formula	system	functional	remark	quadrupole coupling C_Q of ¹¹⁵In [MHz]	field-gradient asymmetry η
InGaZnO4 in the amorphous state	In atom (bonded to 6 O; 3.63 Å from the defect) at an O vacancy holding one H (charge +1; as H on metal; the missing O was bonded to 3 In and 1 Ga; nearest metals In at 1.9 Å, In at 2.1 Å, Ga at 2.4 Å, In at 2.4 Å and Ga at 3.3 Å)	r²SCAN	such values missed their lab check, which had only other elements; a learned potential made the glass; includes a lasting rearrangement of the glass	216	0.58